(10-11) CoCu surface (space group R-3m), 8.5 Å thin film / HSE06 hybrid DFT / work function: 4.4 eV
K5AgO2Cl2 (space group Cmmm), neutral K-site vacancy (V_K) (13-fold site), 30-atom simulation cell / HSE06 hybrid DFT / theoretical largest gap near EF: 2.753 eV / total magnetic moment per cell: 1 Bohr magnetons / highest spin magnetic moment among all atomic sites: 0.230 Bohr magnetons
(100) SrScIn surface (space group P4/nmm), 9.8 Å thin film / r2SCAN meta-GGA / mean nearest-neighbour (NN) spacing: 3.048 Å / film thickness (nucleus to nucleus): 7.335 Å / smallest interatomic separation: 2.851 Å
(10-10) Ti3TaSn2 surface (space group P-3m1), 4.0 Å thin film / HSE06 hybrid DFT / work function: 4.5 eV
(100) K2NiF4-type Ba2SnO4 surface, 8.3 Å thin film / r2SCAN meta-GGA / E_vac − E_CBM: 1.6 eV
ordered Ga0.75Al0.25P0.375As0.625 (space group Pm), neutral antisite As on the Al sublattice (As_Al) (site 2 of 2), 32-atom simulation cell / r2SCAN meta-GGA / average outward breathing displacement of the defect's nearest neighbours: 0.137 Å / max. displacement of host atoms: 0.248 Å
rock-salt RbBr (space group Fm-3m), I at the Br position (I_Br), substitution level 1/16 / SevenNet-0+D3(BJ) (machine-learned potential) / ΔE_sub: 0.5 eV
WMn2 (space group P63/mmc), Mo at the Mn position (Mo_Mn) (site 1 of 2), substitution level 1/24 / HSE06 hybrid DFT (remark: doubtful: the cells may differ in a second way, such as a distortion that only some of them made, so their differences needn't come from the stated change) / average DOS within approximately ±0.4 eV of the Fermi level: 0.718 states/eV per atom
SrPdAgGe2 (space group I-4m2), Co at the Pd position (Co_Pd), substitution level 1/5 / r²SCAN+rVV10 / ΔE_sub: 1.3 eV
Zn3Se2Te (space group I-4m2) / MACE-MPA-0 (machine-learned potential) / E_form: -0.6 eV per atom
Nb2Se, (100) film, about 14 Å thick, with V for the outermost Nb / GGA-PBEsol / work function: 4.0 eV
IrSnSe4 (space group C2/m) / optB86b-vdW / average DOS within approximately ±0.2 eV of the Fermi level: 0.649 states/eV per atom
Ag4InBi (space group F-43m), neutral antisite Ag on the In sublattice (Ag_In), supercell size: 24 atoms, reference: pure elements / r2SCAN meta-GGA / E_form: 0.5 eV
(10-11) KSnF3 surface (space group R-3), 21.4 Å thin film / GGA-PBEsol / E_vac − E_CBM: 1.4 eV
ordered PbS0.75Te0.25 (space group Cm), neutral S-site vacancy (V_S) (4-fold site), supercell size: 32 atoms, reference: pure elements / rVV10 / E_form: 2.4 eV
Pt4Pd3 (space group Immm) / DFT-LDA / average DOS within approximately ±0.2 eV of the Fermi level: 1.990 states/eV per atom
BaMgZn2 (space group R-3m) / r²SCAN+SOC / average DOS within approximately ±0.4 eV of the Fermi level: 0.675 states/eV per atom
ordered In1.5Al1.5N2As (space group Cm), neutral N-site vacancy (V_N) (next to 3 Al), supercell size: 36 atoms, reference: pure elements / HSE06 hybrid DFT (remark: doubtful: it includes the strain energy of another functional's geometry) / E_form: 0.1 eV
V4Rh5 (space group I4/mmm) / HSE06 hybrid DFT (remark: doubtful: it includes the strain energy of another functional's geometry) / E_form: -0.4 eV per atom
Sc4PtNi2Au (space group R-3m) / GGA-PBEsol / average DOS within approximately ±0.2 eV of the Fermi level: 0.672 states/eV per atom
(110) Ag2SnTe3 surface (space group Cmc21), 13.5 Å thin film / HSE06 hybrid DFT / mean nearest-neighbour (NN) spacing: 2.734 Å / film thickness (nucleus to nucleus): 11.98 Å / smallest interatomic separation: 2.662 Å
Hf2Zr2NbN5 (space group I4mm) / r2SCAN meta-GGA / length of lattice vector a: 3.196 Å / unit cell dimension c: 22.75 Å / crystal density: 10.04 g/cc / mean nearest-neighbour (NN) spacing: 2.231 Å / smallest interatomic separation: 2.159 Å
(100) Zr4TiIn3 surface (space group I4/mmm), 8.7 Å thin film / HSE03 / work function: 3.8 eV
Nb2VPd9 (space group P4/mmm), neutral Pd-site vacancy (v_Pd) (site 3 of 4), 24-atom simulation cell / r2SCAN meta-GGA / degree of spin polarisation around EF: 31.98 % / total magnetic moment per cell: 6.527 Bohr magnetons / highest spin magnetic moment among all atomic sites: 2.385 Bohr magnetons